## Pt₂Si (space group Pnma), (010) facet, thickness t = 7.3 Å
GGA-PBEsol results
work function Φ: 4.95 eV
lab value: Pt2Si (I4/mmm): work function = 5.6 eV (approximate mid-value of reported values)

## Si3C, (11-20) film, about 8 Å thick
GGA-PBEsol results
work function Φ: 4.69 eV

## Rh₃Al (space group P6₃/mmc), (0001) facet, thickness t = 6.5 Å
GGA-PBEsol results
work function Φ: 4.92 eV

## Ni₄GeSi, (010)-oriented slab, about 10 Å thick, orientation given in the ordered crystal's axes, with tin in place of the outermost germanium
GGA-PBE results
work function Φ: 4.15 eV

## Fe, (111)-oriented slab, ~7 Å thick
r²SCAN results
work function Φ: 3.65 eV

## TaV (space group Cmmm), (100) surface, 8.0 Å film
GGA-PBE results
work function Φ: 3.71 eV

## Zr, (0001)-oriented slab, about 13 Å thick, with titanium in place of the outermost zirconium
GGA-PBE results
work function Φ: 3.92 eV

## Li₂AgSn₂ (space group I4₁/amd), (001) facet, thickness t = 5.0 Å
PBE+D3 results
work function Φ: 3.52 eV

## Pt₂GeSi (space group Pmn2₁), (100) facet, thickness t = 3.6 Å
DFT-LDA results
work function Φ: 5.08 eV

## rock salt InN (space group Fm-3m), (001) facet, thickness t = 4.6 Å
GGA-PBE results
work function Φ: 4.24 eV

## 2H-Ag, (0001) facet, thickness t = 14.4 Å
GGA-PBE results
work function Φ: 4.41 eV
lab value: Ag (phase not stated): work function = 4.23 eV (average of widely scattered measurements)

## LaAgAl₃ (space group I4mm), (100) facet, thickness t = 8.7 Å
r²SCAN+SOC results
work function Φ: 4.01 eV